Simulation summary

reactant complex of the gas-phase abstraction Cu(iPr-amd) + Cl → Cu(CH3CH(CH2)NC(CH3)NCH(CH3)CH3) + HCl, doublet; iPr-amd: N,N'-diisopropylacetamidinate
functional: ωB97M-V//ωB97X-D3(BJ)
remark: not checked against measurements
H_rel (298 K, separated reactants as zero): -323.3 kJ mol⁻¹

peroxide defect formed by hole self-trapping (charge state +2) in low-density a-InGaZnO4 (5.53 g/cm³), within a few Å of an O atom contributing to the VBM, initially fourfold coordinated by Zn (1.92, 1.93, 2.03 Å) and In (2.13 Å)
functional: HSE06 hybrid DFT
remark: a learned potential made the glass; not checked against measurements, and a related check on crystals missed; one site in one model
(2+/0) level's depth below the conduction band minimum: 1.90 eV
(2+/0) level relative to the valence band maximum: 0.64 eV

gaseous Ir(C5Me5)(CO), name: carbonyl(pentamethylcyclopentadienyl)iridium
functional: ωB97M-V without VV10//ωB97X-D3(BJ)
remark: not checked against measurements; a ground state's spin is unsure
mean static electronic polarisability: 25.5 Å3

amorphous In-Ga-Zn oxide (In:Ga:Zn = 1:2:1), O atom (neighbours Ga at 1.83 Å (which has 4 O), Zn at 1.96 Å (5 O), In at 2.14 Å (5 O)), defect-free, quenched sample 3, 1 eV broadening, energy scale calibrated to ZnO's measured peak
functional: r²SCAN with half a core hole
remark: not checked against measurements; a learned potential made the glass
O K-edge absorption cross section at the 1st of 3 peaks: 0.97 Mb
O K-edge absorption cross section at the 2nd of 3 peaks: 1.13 Mb
peak absorption cross section σ_peak at the oxygen K edge (3rd peak out of 3): 0.94 Mb

CpMo(CO)2(allyl)/O3 thermal ALD process for Mo on Mo(110), doses: 10 Pa for 2 s then 100 Pa for 10 s, with 5 s purges
functional: a mean-field microkinetic model on optB88-vdW//rev-vdW-DF2 (worse than guessing on published processes)
remark: this model missed its lab check; the precursor already loosens a ligand as it lands; the model has no sink for the precursor's carbon, so any that stays limits growth; saturation is unsure, as dense layers rebuild the surface; self-limited growth, with solid MoO2 favoured
net Mo loading per cycle at T = 300 °C: 1.3 atoms/nm²

the gas-phase dissociation CBr2I⁻ → CBrI + Br⁻
functional: ωB97M-V//ωB97X-D3(BJ)
remark: not checked against measurements
dissociation energy D_0: 1.44 eV

hafnium-doped In2O3 (Ia-3) containing 9.5×10²⁰ cm⁻³ of substitutional Hf_In (3.12% of that sublattice), periodic neutral impurity centers of point group 2, first coordination shell of 6 O, pristine r2SCAN lattice vectors, non-SOC calculation
functional: LAK on r²SCAN geometries
remark: not checked against measurements; another form is close in energy, and other methods may prefer it
cell volume times rms matrix element of the dopant potential between conduction states separated by 0.62 Å⁻¹ and lying 1.21 eV from the band edge: 31 eV Å³

vitreous Al2O3, reaction Al-O + NH3 → Al-NH2 + H-O of one molecule with one Al-O bond, bond selected as typical, Al–O distance 1.82 Å, first shell of 5 O for the attacked Al and 3 Al for the leaving O, Al–O–Al angles involving the bond 118°, 132°
functional: rev-vdW-DF2 on r²SCAN+rVV10 geometries
remark: not checked against measurements; a learned potential made the glass; other bonds change too; the search is unsure in glasses with a metal
energy of the pre-reaction complex relative to the gas-phase molecule and the bare glass: 2.07 eV

perovskite polymorph of GdScO3, stress-free Pnma structure, pseudocubic axes a ≤ b ≤ c, single domain, 0 K, constant strain
functional: DFT-LDA
remark: not checked against measurements
effective dielectric constant along the a axis over a ±1 MV/cm field range: 25.9
Pa(1 MV/cm) − Pa(0): 2.20 μC/cm2
stored energy density at 1 MV/cm along a: 1.09 J/cm³

an isolated pair of neutral Lu and Pt atoms, lowest electronic state found, relative to the separate atoms
functional: scalar-relativistic ωB97M-V
remark: not checked against measurements; lacks spin-orbit coupling, which matters here
interatomic potential energy U(r) at r = 1.8 Å: 0.987 eV
interatomic potential energy U(r) at r = 2 Å: -3.032 eV

elemental silicon-I, (Co_i–C_Si) defect complex, q = 0, C2v
functional: PBEsol at r²SCAN's lattice
remark: further local modes may be missing
average C–Si bond length (4 bonds of the defect C, 64-site supercell, single k-point): 1.985 angstrom

B2 AuMg (Pm-3m), (110)-oriented single crystal, current direction [001], completely diffuse boundary scattering at the surfaces
functional: r²SCAN + a Boltzmann size-effect model
remark: not checked against measurements; its bulk resistivity comes from a calculation that missed its lab check
resistivity at 295 K for a film thickness of 5 nm: 11.1 micro-ohm cm
resistivity at 295 K for a film thickness of 10 nm: 8.81 micro-ohm cm
resistivity at 295 K for a film thickness of 20 nm: 7.40 micro-ohm cm

surface reaction CH3CHC(O)CHCCC* + O* ⟶ CH2CHC(O)CHCCC* + OH* on the Ir(211) slab
functional: RPBE//rev-vdW-DF2
remark: not checked against measurements
reaction energy at infinite separation of the adsorbed species: -0.02 eV

baddeleyite-type hafnium(IV) oxide, Au_Hf, charge -1, atom: O with 1 Au at 1.96 Å and 2 Hf at 2.03 to 2.19 Å, 2.0 Å from the defect
functional: r2SCAN meta-GGA
ground-state Bader charge of O: -1.11 e
Δq_Bader(O) relative to the pristine bulk: 0.18 e

clean Cu(100) single-crystal surface, ordered monolayer of the phosphonic acid C2H7O3P (R-PO(OH)2 → RPO3H* + ½ H2, R = ethyl), molecular coverage 4.51 nm⁻², 2 per periodic cell
functional: rev-vdW-DF2
remark: not checked against measurements
SAM formation energy per molecule vs the unfunctionalized surface and gas-phase precursor (negative if exothermic): -1.76 eV
reaction energy per unit area relative to the uncoated surface and gas-phase molecules (negative = favorable): -8.0 eV/nm²
substrate workfunction (WF) before SAM deposition: 4.81 eV

Pt (Fm-3m), free-standing 1.81 nm thick (111) film, 8 atomic layers
functional: RPBE on rescaled PBEsol geometries
remark: not checked against measurements
energy per atom relative to the bulk crystal at 0 K: 0.138 eV per atom
energy relative to bulk, normalised to the nominal surface area (T = 0 K): 1.28 J m⁻²